Within r2SCAN, Ge solute in HfN (hafnium mononitride) (space group Fm-3m, #225) (rich limits set by the pure elements or spontaneous vacancies, ignoring other compounds) (remark: this method missed its lab check) is found to have an equilibrium activation energy of diffusion by Hf vacancies, from its most stable site (Hf-rich) of 5.95 eV, an equilibrium activation energy of diffusion by N vacancies, from its most stable site (Hf-rich) of 3.38 eV, an equilibrium activation energy of diffusion by Hf vacancies, from its most stable site (N-rich) of 3.30 eV and an equilibrium activation energy of diffusion by N vacancies, from its most stable site (N-rich) of 4.26 eV.

Within optB86b-vdW on r2SCAN geometries, Pt solute in HfB2 (hafnium diboride) (space group P6/mmm, #191) (rich limits set by the pure elements or spontaneous vacancies, ignoring other compounds) (remark: the same calculation in r2SCAN missed its lab check; may not be converged with the cell's size; this route is in doubt) is found to have an equilibrium activation energy of diffusion by Hf vacancies, from its most stable site (Hf-rich) of 12.25 eV and an equilibrium activation energy of diffusion by Hf vacancies, from its most stable site (B-rich) of 5.94 eV.

Within r2SCAN, Ir solute in HfC (hafnium monocarbide) (space group Fm-3m, #225) (rich limits set by the pure elements or spontaneous vacancies, ignoring other compounds) (remark: this method missed its lab check) is found to have an equilibrium activation energy of diffusion by Hf vacancies, from its most stable site (Hf-rich) of 12.53 eV, an equilibrium activation energy of diffusion by C vacancies, from its most stable site (Hf-rich) of 3.41 eV, an equilibrium activation energy of diffusion by Hf vacancies, from its most stable site (C-rich) of 11.09 eV and an equilibrium activation energy of diffusion by C vacancies, from its most stable site (C-rich) of 7.74 eV.